- the aqueous reaction HOCl + GeH(SiH3)3 → HCl + GeH(SiH3)2(OSiH3), undissociated molecules at 1 mol/L in pure water, no explicit solvent: ωB97M-V/C-PCM//B3LYP-D4 (remark: checked against only a few measurements) free energy of reaction ΔG$_{r}$ (T = 25 °C) -327.4 kJ mol⁻¹
- gallium nitride (GaN), niobium substitutional on gallium (Nb$_{\mathrm{Ga}}$), charge 0, spin 1, about C3v symmetry, nucleus: Nb with 4 N at 2.06 to 2.16 Å, part of the defect and with the most spin: HSE06 (remark: transition-metal guests' couplings missed their lab check; much of the isotropic part may be the PAW potential's error; the PAW potential put a test molecule's isotropic part far off; the orbital term is left out, and may be large) principal component of A(⁹³Nb) with the smallest absolute value -143 MHz, intermediate-magnitude ⁹³Nb A-tensor eigenvalue -210 MHz, ⁹³Nb HFC principal value (largest in magnitude) -210 MHz, core-polarization contribution to the ⁹³Nb isotropic hyperfine coupling constant -39.9 MHz